{"compound": "otherwise bare InN(10-10)", "system": "reaction Ga(CH3)2* + H* → GaCH3* + CH4(g) (elimination from an adsorbed fragment; the group's CH3 leaves with the other site's H) at two bonded surface atoms (In-H and N-Ga(CH3)2), 1.61 nm² cell", "method": "r2SCAN+rVV10", "remark": "a carrier lies partly on the slab's underside; the surface rearranged as it relaxed", "C-H distance at the transition state (a bond that the reaction forms) [Å]": 1.48, "Ga-C distance at the transition state (a bond that the reaction breaks) [Å]": 2.20, "In-H distance at the transition state (a bond that the reaction breaks) [Å]": 1.96, "lower bound on the transition state's imaginary frequency [cm-1]": 1255}